r2SCAN+rVV10 run on YZn(100) on SrRuO₃(101) finished: work of separation = 5.53 J/m², shortest distance across = 2.25 Å, contact potential = -1.60 eV
r2SCAN+rVV10 run on KPrO₂(101̄4) on rhombohedral Al₂O₃(112̄3), fit 2 finished: work of separation = 2.00 J/m², shortest distance across = 1.74 Å, interface dipole = -2.09 eV
r2SCAN+rVV10 run on Cu₃Au(100) on Mo(110) finished: work of separation = 4.36 J/m², shortest distance across = 2.56 Å, contact potential = -0.166 eV
r2SCAN+rVV10 run on AuSn(101̄1) on hexagonal CdS(101̄0) (remark: this method failed a lab check: work of separation) finished: work of separation = 0.953 J/m²
r2SCAN+rVV10 run on Imma BaAg2(011) on Fm-3m Ag(111) finished: work of separation = 1.46 J/m², shortest distance across = 2.74 Å, contact potential = -2.20 eV
r2SCAN+rVV10 run on Ag₂SeO₄(001) on MoSe₂(0001) finished: work of separation = 0.370 J/m², shortest distance across = 3.14 Å, interface dipole = 0.562 eV
r2SCAN+rVV10 run on BaSrTi₂O₆(100) [perovskite (110)] on SnO₂(100) finished: work of separation = 1.86 J/m², shortest distance across = 2.02 Å, interface dipole = -1.86 eV
r2SCAN+rVV10 run on Ba₅Ta₄O₁₅(0001) on K₃As(0001) finished: work of separation = 1.18 J/m², shortest distance across = 2.63 Å, interface dipole = -0.630 eV